Task: estimate the r²SCAN result for Ni substituting for Co (site 5 of 6) in Co3Ag2 in P3m1 (16.7% Ni) (remark: doubtful: the average over energy may be far from the value at the Fermi level itself, and can even change the other way).
Answer: N(E) within ~0.4 eV of E_F 0.683 states/eV per atom

Task: estimate the GGA-PBEsol result for a neutral interstitial carbon atom in Y2Sc2Ge2N in I4/mmm, #139 (35-site supercell).
Answer: N(E) within ~0.4 eV of E_F 0.500 states/eV per atom

Task: estimate the r²SCAN result for ordered CaPd2Sn0.5Ge1.5 in C222, #21.
Answer: N(E) within ~0.4 eV of E_F 0.432 states/eV per atom

Q: What does HSE give for Lu substituting for Nb in NbIr in P4/mmm (1 in 16)?
A: The N(E) within ~0.4 eV of E_F is 0.656 states/eV per atom.

Task: estimate the r2SCAN+SOC result for epsilon-Ti2N.
Answer: N(E) within ~0.4 eV of E_F 0.469 states/eV per atom

Task: estimate the r2SCAN+rVV10 result for neutral iron on the nickel site (next to 2 Fe, 2 Mn, 6 Ni and 2 Pd) in MnFePd3Ni3 in P4mm, #99 (32-site supercell).
Answer: N(E) within ~0.4 eV of E_F 0.549 states/eV per atom, spin polarization ratio near the Fermi energy -46.57 %, M_tot per cell 43.22 μ_B and largest local magnetic moment (spin contribution) 4.058 μ_B

Task: estimate the LDA result for a molybdenum-on-titanium substitution (next to 4 C and 2 N) in ordered Hf0.5Ti1.5CN in P4/mmm, #123 (1 out of 12).
Answer: N(E) within ~0.4 eV of E_F 0.325 states/eV per atom

Task: estimate the r²SCAN result for Nb10PtAu in P-1.
Answer: N(E) within ~0.4 eV of E_F 0.840 states/eV per atom, shear modulus (VRH average) 55.56 GPa, Hill-averaged Young's modulus 152.0 GPa, mixing energy relative to Nb5Pt and Nb5Au in the C2/m structure 2.577 meV/atom, polycrystalline Poisson's ratio ν (Hill average) 0.368 and polycrystalline longitudinal elastic wave velocity v_l 5.075 km s⁻¹

Q: What does HSE12 give for CaAuIn in Pnma?
A: The N(E) within ~0.4 eV of E_F is 0.328 states/eV per atom.

Task: estimate the GGA-PBEsol result for RhAuCu4 in F-43m, #216.
Answer: N(E) within ~0.4 eV of E_F 0.475 states/eV per atom

Task: estimate the SOGGA11 result for Sb substituting for Sn in Nb6FeSn2 in P31m (1 in 6).
Answer: N(E) within ~0.4 eV of E_F 0.782 states/eV per atom

Task: estimate the GGA-PBEsol result for a magnesium-on-niobium substitution in NbO in Pm-3m, #221 (1 out of 12).
Answer: N(E) within ~0.4 eV of E_F 0.372 states/eV per atom